Ba4PbO5 [I4/m]
functional: SCAN+rVV10
calculated energy gap: 2.49 eV

trigonal Zn2MnO3 [P-3m1]
functional: PBEsol
DOS near E_F (about ±0.2 eV): 0.196 states/eV per atom
spin polarization near E_F: 97.07 %
maximum site-projected spin moment: 4.084 μ_B

Ag2HgSbTe4 [I-42m]
functional: r2SCAN
E_form: -0.06 eV atom⁻¹

rhombohedral C4F6 [R-3m]
functional: HSE06+D3(BJ)
remark: doubtful
orientationally averaged effective hole mass (harmonic average): 8.442 m₀

orthorhombic caesium lead iodide [Cmcm]
functional: PBEsol
median photon energy of the optical transitions: 4.498 eV

orthorhombic Na2H11PO8 [Pmn2_1], +3% strain along the [100] axis, no transverse cell relaxation
functional: PET-OMat-S+D3(BJ) (machine-learned potential)
remark: without LO-TO splitting
highest-frequency Γ mode without LO–TO splitting: 3503 cm-1

SrPd5Ga2 [Immm], +2.4% biaxial strain in the (100) plane
functional: HSE06
calculated energy gap: 0.00 eV

cubic TiRu7 [Fm-3m]
functional: PET-OMat-S (machine-learned potential)
Hill shear modulus: 126.2 GPa
aggregate Young's modulus Y (VRH): 325.7 GPa
elastic stiffness c11: 367.0 GPa
elastic stiffness c12: 206.1 GPa
elastic stiffness c44: 170.6 GPa
Poisson's ratio (Hill): 0.291